| Formula | Space group | expt. | Functional | Formation energy [eV/atom] |
|---|---|---|---|---|
| orthorhombic LiBa3Zr5Nb3O21 | No. 36 | - | r²SCAN | -3.35 |
| hexagonal Sc3Bi2Te | No. 194 | - | r2SCAN+rVV10 | -1.03 |
| rhombohedral MgGa2N2 | No. 166 | - | r²SCAN | -0.66 |
| MgAl2O4 spinel | Fd-3m | formation enthalpy -2312.9 kJ/mol, or -3.4245 eV/atom (cubic, 298 K) | r2SCAN+U | -3.34 |
| cubic RuTeSe | No. 198 | - | r²SCAN | -0.45 |
| SrZnV(PO4)2 | P-1 | - | r2SCAN+U | -2.65 |
| BeFe2O4 | Pnma | - | r2SCAN+U | -2.06 |
| rhombohedral Ba3(AsO4)2 | No. 166 | formation enthalpy -3421 kJ/mol, or -2.727 eV/atom (298 K) | r²SCAN | -2.52 |
| orthorhombic N2O | No. 62 | - | r2SCAN+rVV10 | 0.05 |
| rhombohedral Tm4S3 | No. 166 | - | r2SCAN+D4 | -1.91 |
| orthorhombic YP5O14 | - | - | r²SCAN | -2.54 |
| tetragonal La8Ge5Te | No. 82 | - | PBEsol | -0.92 |